First-principles data

Crystal  Symmetry  Theory  Density of states within about 0.2 eV of the Fermi level [states/eV per atom]  Mean Fermi velocity [10⁵ m/s]
Hg2BiBr  P3m1, no. 156  PBE  0.409  6.063